Computed values

## c-BN:Ge (F-43m) with Ge_B on 1.56% of B sites, 1.3×10²¹ cm⁻³, periodic dopants in the neutral charge state, lattice vectors of the r2SCAN-relaxed undoped host, spin-orbit effects omitted
HSE06 on r2SCAN geometries results
remark: not checked against measurements
doped-to-undoped band velocity ratio at the Fermi surface, corrected for supercell band folding: 1.01
Bloch character of the unfolded band at the Fermi energy: 97 %
Ge character of the band at the Fermi surface: 6.4 %
host band weight on the substitution site before doping (at the Fermi surface): 0.9 %

## cubic BAs in F-43m, no. 216, nickel diffusing interstitially, path: the lowest for long-range travel, charge 0
r²SCAN results
remark: not checked against measurements
minimum eigenvalue of ΔPij = Pij(saddle) − ⟨Pij(ground state)⟩, averaged over orientations, P being the elastic dipole tensor (positive for expansion): 0.1 eV
ΔP2 (ΔP1 ≤ ΔP2 ≤ ΔP3), principal values of the saddle-point elastic dipole minus the orientation-averaged ground-state dipole, positive = expansive: 1.0 eV
highest principal value of the activation elastic dipole tensor (saddle point minus orientation-averaged ground state, positive for expansion): 1.9 eV

## bare anatase TiO2(101), surface Ti atom (bonded to 5 O, and to Cl of the adsorbate; 0.8 Å below the adsorbate-free surface's top heavy atom; one of 3 alike) beside intact adsorbed HfCl4, coverage 0.86 per nm²
r2SCAN ΔSCF on r2SCAN+rVV10 geometries results
remark: its lab check passed, but had no case like this; less sure for a transition metal in a compound
ΔBE_initial(Ti 2p3/2) vs. substrate peak: -0.01 eV

## interstitial H in amorphous In-Sn oxide (In:Sn = 5:1), charge -1, with H bonded to In at 1.87 Å, In at 1.94 Å, and 2.56 Å from the nearest O
r²SCAN results
remark: a learned potential made the glass; this method's wavenumbers just missed their lab check
frequency of the highest harmonic H mode: 1574 cm^-1
Bader charge on H: -0.48 e

## amorphous In-Ga-Zn oxide (In:Ga:Zn = 2:1:3), 24 In atoms, defect-free, quenched sample 5
r²SCAN results
remark: not checked against measurements; a learned potential made the glass
initial-state In 1s XPS shift (std. dev. over atoms): 0.26 eV
lowest initial-state In 1s core-level shift (CLS) with respect to the mean binding energy: -0.50 eV
highest In 1s binding energy shift from the atoms' average in the initial-state approximation: 0.74 eV

## gaseous Ru(Me-amd)2(CO), name: carbonylbis(N,N'-dimethylacetamidinato)ruthenium
binary-encounter-Bethe (BEB) theory on G0W0 levels//ωB97X-D3(BJ) results
remark: not checked against measurements
⟨σ_ion v⟩ for Maxwellian electrons at kT_e = 2 eV: 2.6e-15 m³/s
⟨σ_ion v⟩ for Maxwellian electrons at kT_e = 3 eV: 1.4e-14 m³/s
⟨σ_ion v⟩ for Maxwellian electrons at kT_e = 5 eV: 7.2e-14 m³/s
⟨σ_ion v⟩ for Maxwellian electrons at kT_e = 10 eV: 3.3e-13 m³/s

## amorphous In-Ga-Zn-O (In:Ga:Zn = 2:1:2), In atom (neighbours O at 2.04, 2.15, 2.30, 2.34 and 2.39 Å; H at 1.85 Å; nearest metal Zn at 3.03 Å; 1.85 Å from the defect) at an O vacancy holding two H (charge 0; as two H on metals; the missing O was bonded to 2 In and 1 Zn; nearest metals Zn at 2.0 Å, In at 2.1 Å, Zn at 2.9 Å, In at 3.1 Å and Zn at 3.4 Å)
LAK ΔSCF on r2SCAN geometries results
remark: not checked against measurements; a learned potential made the glass; includes a lasting rearrangement of the glass
ΔBE(In 3d) relative to the In mean in the defect-free film: -0.03 eV

## α-cristobalite SiO2(101) with 4.9 single silanols per nm², band of the Si-O stretch of O bonded to Si and Zn (one mode per cell) at the reacting site after the step Zn-O-H* + Hf(NMe2)4 → Zn-O-Hf(NMe2)3* + HNMe2 (earlier: ZnMe2 binds at O-H and loses Me as CH4, then H2O replaces the grafted group's Me with OH, releasing CH4), 1.6 nm² cell
GGA-PBEsol results
remark: such values missed their lab check in r2SCAN+rVV10; the product may have lower forms
harm. freq.: 1070 cm^-1

## AlN, silicon–boron defect pair (SiAl–BAl), charge state -1, C1 symmetry
PBEsol at r2SCAN's lattice results
defect bond length d_Si-N (shortest): 1.693 Å
interatomic distance d_B–N from the defect B, averaged over 3 adjacent N atoms: 1.646 Å

## gaseous MeSO3H, name: methanesulfonic acid
binary-encounter-Bethe (BEB) theory on G0W0 levels//ωB97X-D3(BJ) results
remark: not checked against measurements
σ_ion (total, electron impact, 100 eV): 10.3 Å²
σ_ion (total, electron impact, 200 eV): 8.78 Å²
σ_ion (total, electron impact, 500 eV): 5.42 Å²
σ_ion (total, electron impact, 1000 eV): 3.35 Å²

## a 5-atom Sb cluster on bare CoSi2(111), ending in a Si-Co-Si trilayer, lowest form found, unreacted with the surface
r2SCAN+rVV10 results
remark: this method missed its lab check
energy released per atom when isolated adatoms aggregate into the cluster (positive if exothermic): -0.40 eV
detachment energy of one atom to an isolated adatom: -0.99 eV
energy released per atom on forming the adsorbed cluster from free gas-phase atoms (positive if exothermic): 3.61 eV
dissociation energy into adsorbed 3-atom and 2-atom clusters: -0.95 eV

## one Ti adatom on strained Au(111) (εxx = εyy = +1.5%)
GGA-PBEsol results
remark: not checked against measurements
lowest-barrier direction's hop activation energy: 0.108 eV
E_exch, barrier for swapping with a top-layer atom: 0.295 eV

## the reaction H2* + Cl* → HCl* + H* on Ni-terminated δ-Ni2Si(100) (axes b < a < c) precovered with 5.7 Cl per nm², 1.05 nm² cell
rev-vdW-DF2 results
remark: this method missed its lab check on clean surfaces' barriers; an adsorbed state may be short-lived
reverse barrier referenced to the products adsorbed separately: 0.60 eV

## orthorhombic TiSi₂ in Cmcm, no. 63, vacancy-mediated migration of magnesium, substituting for Si, with an Si vacancy partner, cell setting a < c < b
r²SCAN results
remark: not checked against measurements
solute–vacancy binding energy (positive = attractive): -0.09 eV

## alpha-quartz GeO₂ in P3₁21, no. 152, yttrium–silicon defect pair (YGe–SiGe), charge 0, spin 1/2, about C1 symmetry, nucleus: Ge with 4 O at 1.70 to 1.77 Å, 4.04 Å from the atom with the most spin
DD-PBE0 on HSE06 geometries results
remark: a lower, rearranged state exists; the isotropic part lacks core polarization
a_iso(⁷³Ge): 0.79 MHz
⁷³Ge axial hyperfine parameter b (defined by A∥ = a + 2b): -0.06 MHz

## a-InZnO (In:Zn = 1:3), In atom (bonded to 5 O at 2.06 to 2.28 Å), non-defective cell, melt-quench realization 5
r²SCAN results
remark: such values missed their lab check, which had only other elements; a learned potential made the glass
QCC C_Q for In-115: -226 MHz
asymmetry parameter η of the electric field gradient tensor: 0.36

## an extra Cl atom in amorphous W36Si14N50, in one cell, at the most stable site, with nearby atoms Si 2.12, W 2.53, W 3.14 Å away, without zero-point energy
RPBE on rescaled r2SCAN geometries results
remark: not checked against measurements; a site's energy may be too low, if the glass itself settled; a cell of the glass isn't fully settled; a most stable site has a host atom moved to another place, and a lower one may have been missed; a learned potential made the glass
dissolution energy per atom from gaseous Cl₂ at the most stable site: -0.37 eV

## the aqueous cleavage of the Ge-H bond of GeH(SiH3)2-H (a cluster model of SiGe) by F⁻ with NH4⁺, 3 further explicit waters, etchant at 1 mol/L, its parts already together, direct path with no adduct
ωB97M-V/SMD//B3LYP-D4 results
remark: this method missed its lab check
reactant-complex free energy at 25 °C, referenced to the free reactants: 31.9 kJ mol⁻¹
Gibbs energy of the transition state relative to the separated reactants (Ge-F forms, Ge-N forms, Ge-H breaks and H transfer, 25 °C): 147.0 kJ/mol
G_rel of the product complex (25 °C, reference: infinitely separated reactants): 53.8 kJ mol⁻¹

## AlAs in F-43m, recoiling As atom, bonded to 4 Al, 144-atom cell at 0 K, kicked about 3° off [111], 68° from pointing at a bonded neighbour, on a line that passes 2.1 Å from the Al atom 4.2 Å ahead, one trajectory after a recoil of 14.3 eV
r2SCAN molecular dynamics results
primary knock-on atom (PKA) kinetic energy Ek at a simulation time of 675.8 fs: 0.06 eV
primary knock-on atom (PKA) kinetic energy Ek at a simulation time of 1011.81 fs: 0.04 eV

## neutral Si–N hydrolysis of SiF₃-N(SiH₃)₂ (Si3N4 cluster model) in water, associative path, 1 extra explicit water, pure water
PBE0-D3(BJ)/SMD//B3LYP-D4 results
remark: this method missed its lab check
reactant-complex free energy at 25 °C, referenced to the free reactants: 27.4 kJ mol⁻¹
Gibbs free energy at 25 °C of adduct intermediate Int1 referenced to the infinitely separated reactants: 20.7 kJ mol⁻¹
ΔG(TS2, 2 H transfers) vs. separated reactants at 25 °C: 60.4 kJ mol⁻¹
relative free energy at 25 °C of the adduct formed as the second intermediate, with the sum of the isolated reactants set to zero: 5.1 kJ mol⁻¹
G_rel of the 3rd TS (Si-N bond-breaking step, T = 25 °C, zero at isolated reactants): 12.9 kJ mol⁻¹
G_rel of the product complex (25 °C, reference: infinitely separated reactants): -9.1 kJ mol⁻¹

## cubic ScN in Fm-3m, no. 225, pure shear stress on the (111) plane in the [11-2] direction
HSE06 on r2SCAN geometries results
remark: past the first instability in r2SCAN; on a coarse k-mesh that may miss the band edges
Eg at σ_max(r2SCAN): 0.32 eV

## sp²-bonded a-BN, reaction B-N + HCl → B-Cl + H-N of one molecule with one B-N bond, attack at B 3-fold coordinated by N, leaving N 3-fold coordinated by B at 105° and 135° to the reacting bond, one 1.51 Å bond chosen for low product energy
r2SCAN on r2SCAN+rVV10 geometries results
remark: the same calculation in r2SCAN+rVV10 missed its lab check on reaction energies; the glass is a bond-switching model; the molecule splits at another bond first
energy of reaction from the separated gas molecule and glass, negative when energetically favored: -2.20 eV

## uncovered (110) face of tantalum, Si atom (in C3H9Si; bonded to 3 C, and to 3 Ta of the surface) of reacted SiHMe3 (split into C3H9Si (on Ta) and H (on Ta)), adsorbed at a surface density of 0.81 × 10¹⁴ per cm²
RPBE ΔSCF on r2SCAN+rVV10 geometries results
remark: its lab check passed, but had no case like this; other products may be lower
EB(Si 2p3/2) (EF = 0, calibrated to one experimental line): 99.85 eV

## a-InGaZnO₄ (6.9 OH/nm²), band of the symmetric Si-O stretch of O bonded to Ga and Si (mixed with the Ga-O stretch of O bonded to Ga and Si; one mode per cell) at the reacting site after the step O-H* + O-Si(SiCl3)Cl2* → (O)2Si(SiCl3)Cl* + HCl (earlier: Si2Cl6 binds at O-H and loses Cl as HCl; SiCl3 = trichlorosilyl), supercell cross-section 1.2 nm²
GGA-PBEsol results
remark: such values missed their lab check in r2SCAN+rVV10; one small patch, and a learned potential made the glass; another conformer than in r2SCAN+rVV10; the product may have lower forms
harm. freq.: 939 cm^-1

## amorphous In-Ga-Zn-O (In:Ga:Zn = 1:3:6), O atom (bonded to 1 In, 1 Ga and 1 Zn; 2.47 Å from the defect) at interstitial H (charge -1; as H on metal; nearest metals Zn at 1.6 Å, In at 2.2 Å, Zn at 2.6 Å, Ga at 2.7 Å and Ga at 3.1 Å)
r²SCAN results
remark: such values missed their lab check; a learned potential made the glass; usually not the lowest form at this charge; includes a lasting rearrangement of the glass
¹⁷O quadrupolar coupling constant C_Q: 3.86 MHz
asymmetry parameter η of the electric field gradient tensor: 0.28

## Sc/P co-doped tetragonal HfO₂ (P42/nmc) with 3.12% Sc and 3.12% P on the cation sites, zero stress, one Hf₃₀ScPO₆₄ special quasirandom structure (SQS)
r2SCAN+rVV10 results
Sc effective coordination number: 6.5
d_mean(Sc), bond length: 2.166 Å
Hf effective coordination number: 6.5
d_mean(Hf), bond length: 2.128 Å
P effective coordination number: 4.0
d_mean(P), bond length: 1.563 Å

## hydroxylated rutile SnO2(110), with 4.7 terminal OH and 4.7 bridging OH per nm², ordered monolayer of the aminosilane C22H49NSi (O-H* + R-SiMe2(NMe2) → O-SiMe2R* + HNMe2, R = octadecyl), 1-molecule cell, 2.33 molecules/nm²
rev-vdW-DF2 results
remark: not checked against measurements; sensitive to the slab's thickness
grafting energy per molecule from the vapour onto the ungrafted surface (favourable when negative): -1.96 eV
area-normalised energy of reaction between the uncoated substrate and the vapour (negative when exothermic): -4.6 eV/nm²

## amorphous Ga-Zn oxide (Ga:Zn = 1:5), O atom (bonded to 1 Ga and 3 Zn; 3.11 Å from the defect) at an O vacancy holding one H (charge -1; as H on metal; the missing O was bonded to 1 Ga and 2 Zn; nearest metals Ga at 1.5 Å, Zn at 1.5 Å, Zn at 1.9 Å, Zn at 3.1 Å and Zn at 3.2 Å)
LAK on r2SCAN geometries results
remark: such values missed their lab check; a learned potential made the glass; it may ionize in a larger cell; metals trap two of the electrons, and in HSE06 such forms are almost never as stable as charge +1
¹⁷O quadrupolar coupling constant C_Q: 1.96 MHz

## surface reaction N(CH₃)₂(a) → CH₃NCH₂(a) + H(a) on the Al termination of Al₃Ta(110) in the presence of 17.2 preadsorbed Al atoms per nm², cell cross-section 1.4 nm^2
harmonic transition-state theory on rev-vdW-DF2 results
remark: this method missed its lab check on clean surfaces' barriers; the barrier may be too high, as the path starts above the reactants' lowest state; the saddle has no imaginary mode on a rigid slab
log10 of the rate constant of the forward reaction in s⁻¹ at 200 °C: -3.7
log10 of the rate constant of the forward reaction in s⁻¹ at 300 °C: -0.6
log10 of the rate constant of the forward reaction in s⁻¹ at 400 °C: 1.6

## reaction Hf(NH3)Cp2Cl* → Hf(HCl)(NH2)Cp2* on Hf/N-terminated HfN(100)
optB88-vdW//rev-vdW-DF2 results
remark: the same calculation in rev-vdW-DF2 missed its lab check; only an estimate, as no saddle converged; a reactant or product has no intact minimum
transition-state energy relative to the adsorbed reactant: 2.18 eV

## cubic NiAl in Pm-3m, no. 221, boron atoms randomly occupying aluminum lattice sites, Al-site fraction 6%, overall site fraction 2.8/100
GGA-PBEsol results
remark: many defects may have changed form on relaxing
rms displacement u_rms of atoms from their lattice sites: 0.15 Å
largest principal strain against the perfect crystal at equal volume, in any cell, uncertain by up to 2 points: 0.4 %

## otherwise chlorine-saturated 2×1 germanium (001) surface, band of the symmetric Si-H stretch of SiH3 bonded to Ge (one mode per cell) at the reacting site after the step SiH4(g) → SiH3* + H* (at the two atoms of one dimer (bare Ge and bare Ge)), supercell cross-section 2.6 nm²
rev-vdW-DF2 results
remark: not checked against measurements; the product may have lower forms
infrared intensity I⊥ (per cell, field perpendicular to the surface plane): 9.0 km/mol